Computed values

Crystal & Space group & Case & Theory & Remark & Result \\
\hline
ordered Hf$_{0.5}$Zr$_{0.5}$O$_{2}$ & #7 & tungsten substitutional on hafnium, net spin 1 μB at charge -5 and 0 μB at charge -6 & DFT (r2SCAN) & one charge is never the lowest (negative U); the same atoms are lower as another defect; an unsure charge correction; one charge would lose its carrier to a band; the carrier changes its orbital on the way; such barriers missed their lab check, and real ones can be far lower & classical capture barrier from the configuration-coordinate curves (electron capture at charge -5) 0.44 eV \\
zinc-blende Si$_{0.5}$Ge$_{0.5}$ & #216 & mercury substitutional on silicon, an ordered alloy, net spin 3 μB at charge +1 and 2 μB at charge 0 & HISS & the spin is unsure; from an extrapolated curve; such barriers missed their lab check, and real ones can be far lower & classical capture barrier from the configuration-coordinate curves (electron capture at charge +1) 1.61 eV; classical capture barrier from the configuration-coordinate curves (hole capture at charge 0) 0.00 eV \\
gallium nitride (GaN) & - & hydrogen–vacancy complex (H$_{\mathrm{i}}$–Vac$_{\mathrm{Ga}}$), net spin 1 μB at charge +1 and 2 μB at charge 0 & hybrid DFT (HSE06) & the spin is unsure; may be a broken-symmetry spin state; from an extrapolated curve; such barriers missed their lab check, and real ones can be far lower & classical capture barrier from the configuration-coordinate curves (hole capture at charge 0) 0.00 eV \\
aluminum nitride (AlN) & - & vacancy–yttrium complex (Vac$_{\mathrm{Al}}$–Y$_{\mathrm{Al}}$), net spin 2 μB at charge +1 and 3 μB at charge 0, in a metastable form at charge +1 & hybrid DFT (HSE06) & the same atoms are lower as another defect; may be a broken-symmetry spin state; the spin is unsure; from an extrapolated curve; such barriers missed their lab check, and real ones can be far lower & classical capture barrier from the configuration-coordinate curves (hole capture at charge 0) 0.00 eV \\
CuAu-I ordered In$_{0.5}$Ga$_{0.5}$As & #115 & platinum substitutional on gallium, net spin 1 μB at charge 0 and 0 μB at charge -1 & hybrid DFT (HSE06) & such barriers missed their lab check, and real ones can be far lower & classical capture barrier from the configuration-coordinate curves (electron capture at charge 0) 0.00 eV; Marcus capture barrier (electron capture at charge 0) 0.00 eV; Marcus capture barrier (hole capture at charge -1) 0.18 eV \\
m-hafnia & - & vacancy–niobium complex (Vac$_{\mathrm{O}}$–Nb$_{\mathrm{Hf}}$), on the O site with 4 Hf neighbours at a mean 2.20 Å, net spin 1 μB at charge 0 and 2 μB at charge -1 & hybrid DFT (HSE06) & such barriers missed their lab check, and real ones can be far lower & classical capture barrier from the configuration-coordinate curves (electron capture at charge 0) 0.03 eV; Marcus capture barrier (electron capture at charge 0) 0.03 eV \\
m-zirconium dioxide & - & osmium substitutional on zirconium, net spin 1 μB at charge +3 and 2 μB at charge +2 & DD-r2SCAN & the host also self-traps holes; such barriers missed their lab check, and real ones can be far lower & classical capture barrier from the configuration-coordinate curves (hole capture at charge +2) 0.00 eV; Marcus capture barrier (hole capture at charge +2) 0.00 eV \\
monoclinic gallium(III) oxide & - & vacancy–vacancy complex (Vac$_{\mathrm{O}}$–Vac$_{\mathrm{O}}$), on the O site with 3 Ga neighbours at a mean 1.91 Å and the O site with 3 Ga neighbours at a mean 1.87 Å, net spin 1 μB at charge +3 and 0 μB at charge +2, in a metastable form at charge +3 & hybrid DFT (HSE06) & one charge is never the lowest (negative U); the pair isn't bound at some charges; from an extrapolated curve; such barriers missed their lab check, and real ones can be far lower & classical capture barrier from the configuration-coordinate curves (electron capture at charge +3) 0.67 eV \\
cubic diamond (carbon) & - & substitutional iron, net spin 1 μB at charge +1 and 0 μB at charge 0 & HISS & from an extrapolated curve; such barriers missed their lab check, and real ones can be far lower & classical capture barrier from the configuration-coordinate curves (hole capture at charge 0) 1.68 eV \\
4H-SiC & P63mc & vacancy of C next to a vacancy of C, on the hexagonal site of C and the quasi-cubic site of C, net spin 1 μB at charge +3 and 0 μB at charge +2 & HISS & the pair isn't bound at some charges; one vibration describes it poorly; such barriers missed their lab check, and real ones can be far lower & classical capture barrier from the configuration-coordinate curves (hole capture at charge +2) 0.00 eV; Marcus capture barrier (hole capture at charge +2) 0.00 eV \\
cubic BAs & F-43m & vacancy of B, net spin 1 μB at charge -2 and 0 μB at charge -3 & DFT (r2SCAN) & such barriers missed their lab check, and real ones can be far lower & classical capture barrier from the configuration-coordinate curves (electron capture at charge -2) 0.00 eV; Marcus capture barrier (electron capture at charge -2) 0.00 eV \\
IGZO (InGaZnO$_{4}$) & #10 & vacancy–aluminum complex (Vac$_{\mathrm{O}}$–Al$_{\mathrm{Ga}}$), with its cations ordered, on the O site with 2 Ga + 2 Zn neighbours at a mean 1.99 Å, net spin 1 μB at charge +1 and 0 μB at charge 0, in a metastable form at charge +1 & HISS & one charge is never the lowest (negative U); the pair isn't bound at some charges; such barriers missed their lab check, and real ones can be far lower & classical capture barrier from the configuration-coordinate curves (electron capture at charge +1) 0.00 eV; Marcus capture barrier (electron capture at charge +1) 0.01 eV; classical capture barrier from the configuration-coordinate curves (hole capture at charge 0) 0.40 eV; Marcus capture barrier (hole capture at charge 0) 0.42 eV \\
bixbyite In2O3 & Ia-3 & Bi on In's site, on the In site with 6 O neighbours at a mean 2.19 Å, net spin 1 μB at charge +1 and 0 μB at charge 0 & hybrid DFT (HSE06) & the host also self-traps holes; such barriers missed their lab check, and real ones can be far lower & classical capture barrier from the configuration-coordinate curves (hole capture at charge 0) 0.36 eV; Marcus capture barrier (hole capture at charge 0) 0.34 eV \\
hexagonal La2O3 & P-3m1 & Zr on La's site, net spin 0 μB at charge +1 and 1 μB at charge 0, in a metastable form at charge +1 & DFT (r2SCAN) & the host also self-traps holes; such barriers missed their lab check, and real ones can be far lower & classical capture barrier from the configuration-coordinate curves (hole capture at charge 0) 2.20 eV \\
β-Si3N4 & P63/m & Re on Si's site, net spin 1 μB at charge -2 and 0 μB at charge -3 & HISS & one charge is never the lowest (negative U); such barriers missed their lab check, and real ones can be far lower & classical capture barrier from the configuration-coordinate curves (electron capture at charge -2) 1.15 eV; Marcus capture barrier (electron capture at charge -2) 0.50 eV \\
silicon (Si) & - & sodium–platinum complex (Na$_{\mathrm{i}}$–Pt$_{\mathrm{Si}}$), net spin 0 μB at charge +1 and 1 μB at charge 0 & DD-r2SCAN & the spin is unsure; the carrier changes its orbital on the way; from an extrapolated curve; such barriers missed their lab check, and real ones can be far lower & classical capture barrier from the configuration-coordinate curves (electron capture at charge +1) 0.63 eV \\
alpha-quartz silica & #154 & vacancy–vacancy complex (Vac$_{\mathrm{Si}}$–Vac$_{\mathrm{O}}$), net spin 1 μB at charge +1 and 0 μB at charge 0 & DFT (r2SCAN) & one charge is never the lowest (negative U); from an extrapolated curve; such barriers missed their lab check, and real ones can be far lower & classical capture barrier from the configuration-coordinate curves (hole capture at charge 0) 0.16 eV; Marcus capture barrier (hole capture at charge 0) 0.21 eV \\
alpha-aluminum oxide & - & osmium substitutional on aluminum, net spin 2 μB at charge +1 and 1 μB at charge 0 & DFT (r2SCAN) & from an extrapolated curve; such barriers missed their lab check, and real ones can be far lower & classical capture barrier from the configuration-coordinate curves (hole capture at charge 0) 0.89 eV \\
germanium (Ge) & - & substitutional iridium, net spin 0 μB at charge +1 and 1 μB at charge 0 & HISS & the carrier changes its orbital on the way; from an extrapolated curve; such barriers missed their lab check, and real ones can be far lower & classical capture barrier from the configuration-coordinate curves (electron capture at charge +1) 0.59 eV \\